First-principles data

Formula, Space group, System, Theory, Result
SnAuCu, I4/mmm, -, DFT (PBE), formation energy -0.11 eV/atom
AlB₅N₆, R3, "O atom occupying a N lattice site (O(N)) (site 1 of 4), 1/24 substitution", DFT (PBEsol), substitution energy 1.27 eV